Calculated properties

Q: What does GGA-PBEsol give for Hf₂TaWSi₂ (space group Pmn2₁, #31) ((2+2) SL)?
A: The DOS near E_F (about ±0.4 eV) is 0.271 states/eV per atom.

Task: estimate the LDA result for GdYIn₂Al₄ (space group P4/mmm, #123) ((1+1) SL).
Answer: DOS near E_F (about ±0.4 eV) 0.459 states/eV per atom, spin polarisation of the electronic states near the Fermi level -20.68 % and maximum atom-resolved spin moment 6.935 Bohr magnetons

Task: estimate the HSE result for BaPtInGe₂ (space group I4mm, #107).
Answer: DOS near E_F (about ±0.4 eV) 0.280 states/eV per atom

Q: What does WC give for MnFeW2P4 (space group P-6m2) (2 + 2 superlattice)?
A: The DOS near E_F (about ±0.4 eV) is 0.593 states/eV per atom, the spin polarisation of the electronic states near the Fermi level is -9.88 % and the maximum atom-resolved spin moment is 1.769 Bohr magnetons.

Q: What does GGA-PBEsol give for AgInSeTe (space group R3m, #160)?
A: The DOS near E_F (about ±0.4 eV) is 0.291 states/eV per atom.

Task: estimate the SCAN result for Sc₂GeTe (space group R3̄m, #166).
Answer: DOS near E_F (about ±0.4 eV) 0.178 states/eV per atom

Task: estimate the HSE result for V₂B₃ (space group Cmcm, #63).
Answer: DOS near E_F (about ±0.4 eV) 0.300 states/eV per atom

Task: estimate the r²SCAN result for PtSn4-type IrSn₄.
Answer: DOS near E_F (about ±0.4 eV) 0.342 states/eV per atom

Task: estimate the HISS result for MoPtSi (space group Pnma).
Answer: DOS near E_F (about ±0.4 eV) 0.228 states/eV per atom

Task: estimate the HISS+SOC result for La₂Pd₄Sb₂AsP (space group P2₁/m, #11) ((2+2) SL).
Answer: DOS near E_F (about ±0.4 eV) 0.272 states/eV per atom

Q: What does MS2 give for L12 Ni₃Sn?
A: The DOS near E_F (about ±0.4 eV) is 0.732 states/eV per atom.

Q: What does WC give for NbWIr₆ (space group P3̄m1, #164) ((2+2) SL)?
A: The DOS near E_F (about ±0.4 eV) is 0.488 states/eV per atom.